Calculated properties

Task: estimate the rev-vdW-DF2 result for epsilon-indium(II) selenide (-3% axial strain in the [0001] direction).
Answer: lowest Γ-point phonon frequency excluding acoustic modes (imaginary reported as negative) 21.05 cm⁻¹

Q: What does PBEsol give for tetragonal BaPdGe3 (I4mm) (-1% axial strain in the [110] direction)?
A: The density of electronic states g(E) within roughly 0.2 eV on either side of the Fermi level is 0.377 states/eV per atom, the ΔE vs. the undeformed cell is 0.660 meV atom⁻¹ and the uniaxial normal stress (compression negative) is -0.960 GPa.

Task: estimate the HSEsol+SOC result for NbPd6Sn (P4/mmm).
Answer: density of electronic states g(E) within roughly 0.2 eV on either side of the Fermi level 0.422 states/eV per atom

Task: estimate the LDA result for cubic TiNbAl2 (Fm-3m) (with the lattice vectors of TiNbRu2).
Answer: computed band gap 0.00 eV

Q: What does HSE06 give for orthorhombic Ta3Pt4Cu (Pmmm) (remark: without LO-TO splitting)?
A: The ω_max(Γ) is 191 cm⁻¹.

Q: What does PET-OMat-S (machine-learned potential) give for rhombohedral Li2TlPBr6 (R-3)?
A: The Hill shear modulus is 7.40 GPa, the aggregate Young's modulus Y (VRH) is 18.91 GPa, the second-order elastic constant C11 is 31.60 GPa, the second-order elastic constant C12 is 10.03 GPa, the second-order elastic constant C13 is 7.00 GPa and the second-order elastic constant C33 is 19.96 GPa.

Task: estimate the r2SCAN50 result for cubic rubidium hexaiodotellurate(IV).
Answer: computed direct band gap 4.072 eV

Q: What does PBEsol give for CdIn2SiAs4 (I-42m)?
A: The Hill shear modulus is 29.02 GPa, the aggregate Young's modulus Y (VRH) is 75.13 GPa, the second-order elastic constant C11 is 88.78 GPa, the second-order elastic constant C12 is 46.66 GPa, the second-order elastic constant C13 is 48.86 GPa and the second-order elastic constant C33 is 81.63 GPa.

Q: What does LDA give for Mg2La4TlGaN2 (I4/mmm)?
A: The density of electronic states g(E) within roughly 0.4 eV on either side of the Fermi level is 0.528 states/eV per atom.

Q: What does r2SCAN give for hexagonal Ti4C2GeZn (P-6m2) (with the lattice vectors of Ti4C2GeSn)?
A: The average nearest-neighbour interatomic distance is 2.309 Å and the avg. NN distance at the Zn site (12 neighbors) is 3.011 Å.

Task: estimate the GW (G0W0 from r2SCAN) result for cooperite (platinous sulfide) (+2% axial strain along [100] at fixed cross-section).
Answer: computed direct band gap 1.403 eV
Experimentally, unstrained PtS (P42/mmc) has a band gap of 0.64 eV (thermal gap).

Task: estimate the MS-PBEl result for tetragonal NbRh3Al2 (P4/mmm).
Answer: computed band gap 0.00 eV

Task: estimate the PBEsol+U result for tetragonal NdRuSi3 (I4mm) (remark: doubtful: the cell isn't fully relaxed).
Answer: density of electronic states g(E) within roughly 0.2 eV on either side of the Fermi level 0.366 states/eV per atom, spin polarization near the Fermi level -2.09 % and largest on-site spin moment 2.867 μ_B

Q: What does r2SCAN give for post-perovskite magnesium metagermanate (Cmcm)?
A: The maximum first-shell O–neighbour separation r_max is 2.030 Å.

Task: estimate the r2SCAN result for hexagonal CuZnAs (P63mc).
Answer: average volume per atom 17.7 Å^3/atom

Task: estimate the PBEsol result for triclinic Cu2TlAlSe2S2 (P1).
Answer: average volume per atom 21.4 Å^3/atom

Q: What does AM05 give for half-Heusler lithium zinc arsenide (F-43m)?
A: The lowest Γ-point phonon frequency excluding acoustic modes (imaginary reported as negative) is 199.8 cm⁻¹.

Q: What does PET-OMAD-S (machine-learned potential) give for tetragonal Sr2PtH4 (I4/mmm)?
A: The bulk modulus is 44 GPa.

Task: estimate the PBEsol result for Hf3NbRu2 (I-4m2).
Answer: computed band gap 0.00 eV

Task: estimate the PET-OMat-S (machine-learned potential) result for trigonal Mg2HgZnTe4 (P3m1).
Answer: Hill shear modulus 13.64 GPa, aggregate Young's modulus Y (VRH) 36.25 GPa, second-order elastic constant C11 54.65 GPa, second-order elastic constant C12 28.50 GPa, second-order elastic constant C13 22.15 GPa and second-order elastic constant C33 63.50 GPa

Task: estimate the r2SCANh result for rhombohedral potassium metaniobate (-2% biaxial strain parallel to (0001)).
Answer: computed direct band gap 4.243 eV

Q: What does HSE06 give for orthorhombic ScNi4Pb (Cmmm)?
A: The formation enthalpy is -0.10 eV atom⁻¹.

Q: What does PBEsol give for tetragonal YFe2Ga2C (P4/mmm) (-1.5% biaxial strain parallel to (001))?
A: The lowest Γ-point phonon frequency excluding acoustic modes (imaginary reported as negative) is 129.3 cm⁻¹.

Q: What does revTPSS give for orthorhombic Rh2CuZn3 (Cmmm) (remark: doubtful: it includes the strain energy of another functional's geometry)?
A: The formation enthalpy is -0.37 eV atom⁻¹.

Task: estimate the HSE06 result for orthorhombic La2ZnCd (Pmm2).
Answer: density of electronic states g(E) within roughly 0.2 eV on either side of the Fermi level 0.998 states/eV per atom and average v_F 3.331 10⁵ m/s

Q: What does r2SCAN give for monoclinic RbSiH2 (C2) (remark: without LO-TO splitting)?
A: The ω_max(Γ) is 1939 cm⁻¹.

Q: What does PBEsol on HSE06 bands+SOC give for rhombohedral BiP3 (R3)?
A: The orientation-averaged electron mobility at 300 K is 47.58 cm²/(V s), the electron mobility perpendicular to the c axis at 300 K is 39.58 cm²/(V s) and the 300 K electron mobility along the crystallographic c-axis is 63.60 cm²/(V s).

Q: What does r2SCAN give for Ca2PtO4 (Imma)?
A: The formation enthalpy is -2.12 eV atom⁻¹.

Q: What does vdW-DF-cx give for orthorhombic CuNiCrS4 (I222)?
A: The computed band gap is 0.00 eV.

Task: estimate the HSE06 result for rhombohedral SrMgPd2 (R-3m).
Answer: density of electronic states g(E) within roughly 0.2 eV on either side of the Fermi level 0.318 states/eV per atom, average v_F 7.666 10⁵ m/s, Hill shear modulus 23.03 GPa, aggregate Young's modulus Y (VRH) 59.07 GPa, second-order elastic constant C11 91.04 GPa and second-order elastic constant C12 37.09 GPa

Q: What does vdW-DF-cx give for trigonal SrLaCu2Sb2 (P-3m1)?
A: The formation enthalpy is -0.74 eV atom⁻¹.

Task: estimate the LDA result for tetragonal Hf2GeN4 (I-42d) (+1.2% axial strain in the [001] direction).
Answer: average volume per atom 12.4 Å^3/atom